First-principles data

Calculations on Cu4Se3Br [Pmn21] with r2SCAN yield a nearest neighbours (Cu–Se) of 2.33 Å and a nearest neighbours (Cu–Br) of 2.53 Å.

With r2SCAN, we obtain for ZrRhCuSn [F-43m] a nearest neighbours (Rh–Sn) of 2.79 Å, a nearest neighbours (Zr–Cu) of 2.79 Å and a nearest neighbours (Zr–Rh) of 2.79 Å.

With r2SCAN, we obtain for RhPt3B2 [Pm] a nearest neighbours (Rh–B) of 2.10 Å and a nearest neighbours (Pt–B) of 2.13 Å.

Calculations on Ti8MnGe2 [Immm] with r2SCAN yield a nearest neighbours (Ti–Mn) of 2.34 Å, a nearest neighbours (Ti–Ge) of 2.76 Å and a nearest neighbours (Ti–Ti) of 2.76 Å.

With r2SCAN+U, we obtain for YbMn(PO4)2 [P-1] a nearest neighbours (P–O) of 1.52 Å, a nearest neighbours (Mn–O) of 1.87 Å and a nearest neighbours (Yb–O) of 2.19 Å.

Calculations on Nb3Al3N [Fd-3m] with r2SCAN yield a nearest neighbours (Nb–N) of 2.22 Å and a nearest neighbours (Al–Al) of 2.56 Å.

With r2SCAN+rVV10, we obtain for AgH2I3 [P-1] a nearest neighbours (H–I) of 1.65 Å and a nearest neighbours (Ag–I) of 2.82 Å.

Calculations on CaCo2Ga [Pmma] with r2SCAN yield a nearest neighbours (Co–Co) of 2.40 Å, a nearest neighbours (Co–Ga) of 2.55 Å and a nearest neighbours (Ca–Co) of 2.86 Å.

With r2SCAN, we obtain for Li2Pb3US6 [C2/m] a nearest neighbours (Li–S) of 2.70 Å, a nearest neighbours (U–S) of 2.71 Å and a nearest neighbours (Pb–S) of 2.87 Å.

With r2SCAN+rVV10, we obtain for Al2SnOCl6 [P2_1/c] a nearest neighbours (Al–O) of 1.76 Å, a nearest neighbours (Al–Cl) of 2.11 Å and a nearest neighbours (Sn–Cl) of 2.62 Å.

With r2SCAN, we obtain for Cu3AgAu4 [Pmma] a nearest neighbours (Cu–Au) of 2.69 Å and a nearest neighbours (Ag–Au) of 2.77 Å.

With r2SCAN+rVV10, we obtain for Rb3CePu2Te6 [C2/m] a nearest neighbours (Pu–Te) of 3.17 Å, a nearest neighbours (Ce–Te) of 3.20 Å and a nearest neighbours (Rb–Te) of 3.62 Å.

With r2SCAN, we obtain for Mn3Pt5 [Cmmm] a nearest neighbours (Mn–Pt) of 2.68 Å.

Calculations on Sm2Re3Si5 [P4/mnc] with r2SCAN yield a nearest neighbours (Re–Si) of 2.46 Å and a nearest neighbours (Sm–Si) of 2.87 Å.

With r2SCAN, we obtain for Am2ClF6 [C2/m] a nearest neighbours (Am–F) of 2.27 Å and a nearest neighbours (Am–Cl) of 2.71 Å.

With r2SCAN+U, we obtain for NaLiMn(CO3)(PO4) [P2_1] a nearest neighbours (C–O) of 1.25 Å, a nearest neighbours (P–O) of 1.53 Å, a nearest neighbours (Li–O) of 1.91 Å, a nearest neighbours (Mn–O) of 1.91 Å and a nearest neighbours (Na–O) of 2.25 Å.